According to PBE0, HfZnNa₂O₄ (C2/m) has a calculated band gap Eg of 5.40 eV.
According to PW91, a freestanding sheet of Zr₃Cl₄F₂ (in-plane uniaxial ε = -0.75%, ⊥ shortest lattice translation) has a calculated band gap Eg of 1.16 eV.